DFT results

The O atom (of those within 4 Å) whose 1s level changes most at an O vacancy holding one H (charge +1) in reduced-density amorphous InGaZnO4 (ρ = 4.75 g cm⁻³) was studied in r2SCAN ΔSCF (remark: not checked against measurements; a learned potential made the glass; some sites include a lasting rearrangement of the glass), where its 1σ scatter in ΔE_B(O 1s) over 23 sites equals 0.35 eV.
The O atom (of those within 4 Å) whose 1s level changes most at interstitial H (charge -1) in amorphous indium gallium oxide with an atomic In:Ga ratio of 1:5 was studied in LAK ΔSCF on r2SCAN geometries (remark: not checked against measurements; a learned potential made the glass; some sites include a lasting rearrangement of the glass; most sites probably have a lower form), where its 1σ scatter in ΔE_B(O 1s) over 8 sites equals 0.40 eV.
Within HSE06 ΔSCF on r2SCAN geometries, a hydroxyl's O at interstitial H (charge +1) in In-Ga-Zn oxide (amorphous, 3:1:1 metal atomic ratio) (remark: a learned potential made the glass; some sites include a lasting rearrangement of the glass) is found to have a 1σ scatter in ΔE_B(O 1s) over 16 sites of 0.43 eV.
Within HSE06 ΔSCF on r2SCAN geometries, the O atom (of those within 4 Å) whose 1s level changes most at an O vacancy (charge +2) in amorphous gallium zinc oxide with an atomic Ga:Zn ratio of 2:1 (remark: not checked against measurements; a learned potential made the glass; some sites include a lasting rearrangement of the glass) is found to have a 1σ scatter in ΔE_B(O 1s) over 6 sites of 0.40 eV.
The O atom (of those within 4 Å) whose 1s level changes most at an O vacancy holding one H (charge -1; with two electrons trapped on metals) in amorphous gallium zinc oxide with an atomic Ga:Zn ratio of 1:1 was studied in r2SCAN ΔSCF (remark: not checked against measurements; a learned potential made the glass; most sites are probably less stable than at charge +1), where its 1σ scatter in ΔE_B(O 1s) over 6 sites equals 0.61 eV.
A hydroxyl's O at interstitial H (charge +1) in In-Ga-Zn oxide (amorphous, 5:1:3 metal atomic ratio) was studied in HSE06 ΔSCF on r2SCAN geometries (remark: a learned potential made the glass; some sites aren't minima in HSE06; some sites include a lasting rearrangement of the glass), where its 1σ scatter in ΔE_B(O 1s) over 16 sites equals 0.42 eV.
Within r2SCAN ΔSCF, the O atom (of those within 4 Å) whose 1s level changes most at an O vacancy holding one H (charge -1; with two electrons trapped on metals) in In-Ga-Zn oxide (amorphous, 1:4:1 metal atomic ratio) (remark: not checked against measurements; a learned potential made the glass; some sites may ionize in a larger cell; some sites include a lasting rearrangement of the glass; most sites are probably less stable than at charge +1) is found to have a 1σ scatter in ΔE_B(O 1s) over 6 sites of 0.35 eV.
A hydroxyl's O at interstitial H (charge +1) in In-Ga-Zn oxide (amorphous, 1:1:2 metal atomic ratio) was studied in HSE06 ΔSCF on r2SCAN geometries (remark: a learned potential made the glass; some sites include a lasting rearrangement of the glass), where its 1σ scatter in ΔE_B(O 1s) over 23 sites equals 0.39 eV.
Within HSE06 ΔSCF on r2SCAN geometries, a hydroxyl's O at interstitial H (charge -1; with two electrons trapped on metals) in amorphous indium gallium oxide with an atomic In:Ga ratio of 1:1 (remark: a learned potential made the glass; some sites may ionize in a larger cell; some sites aren't minima in HSE06; most sites include a lasting rearrangement of the glass; most sites are probably less stable than at charge +1) is found to have a 1σ scatter in ΔE_B(O 1s) over 16 sites of 0.56 eV.
The O atom (of those within 4 Å) whose 1s level changes most at an O vacancy (charge +2) in amorphous In-Ga-Zn oxide (In:Ga:Zn = 4:2:3) was studied in LAK ΔSCF on r2SCAN geometries (remark: not checked against measurements; a learned potential made the glass; some sites aren't minima in HSE06; some sites include a lasting rearrangement of the glass), where its 1σ scatter in ΔE_B(O 1s) over 21 sites equals 0.58 eV.